DFT results

Within r2SCAN, BiAuO2 (P21/m) is found to have an electronic permittivity by r2SCAN of 6.70. zinc-blende CdTe was studied in G₀W₀@r²SCAN, where its calculated band gap by G0W0 equals 1.78 eV. Measurements on it find a band gap of 1.45 eV (298 K).